Calculated properties

- a-In–Ga–Zn–O with cation ratio In:Ga:Zn = 1:3:6, Zn atom (bonded to 4 O; 3.78 Å from the defect) at an O vacancy holding two H (charge 0; as two H on metals; the missing O was bonded to 1 Ga and 3 Zn; nearest metals Ga at 1.9 Å, Zn at 2.0 Å, Zn at 2.0 Å, Zn at 2.3 Å and Ga at 3.4 Å): LAK on r²SCAN geometries (remark: such values missed their lab check; a learned potential made the glass; the sign means little, as η is near 1) C_Q (e²qQ/h) of ⁶⁷Zn 8.7 MHz
- low-density a-InGaZnO4 model with ρ = 4.75 g·cm⁻³, Zn atom (bonded to 4 O at 1.97 to 2.03 Å), defect-free, quenched sample 4: HSE06 on r²SCAN geometries (remark: such values missed their lab check; a learned potential made the glass; the sign means little, as η is near 1) C_Q (e²qQ/h) of ⁶⁷Zn -19.5 MHz
- amorphous In-Zn mixed oxide with a molar In-to-Zn ratio of 1:2, Zn atom (bonded to 5 O at 1.99 to 2.21 Å), defect-free, quenched sample 2: HSE06 on r²SCAN geometries (remark: such values missed their lab check; a learned potential made the glass) C_Q (e²qQ/h) of ⁶⁷Zn 11.9 MHz
- a-In–Ga–Zn–O with cation ratio In:Ga:Zn = 5:1:3, Zn atom (bonded to 4 O; 3.87 Å from the defect) at an O vacancy (charge 0; the missing O was bonded to 3 In and 1 Zn; nearest metals In at 1.7 Å, In at 1.9 Å, Zn at 2.2 Å, In at 2.7 Å and In at 3.5 Å): r2SCAN (remark: such values missed their lab check; a learned potential made the glass) C_Q (e²qQ/h) of ⁶⁷Zn 17.7 MHz, quadrupolar asymmetry 0.06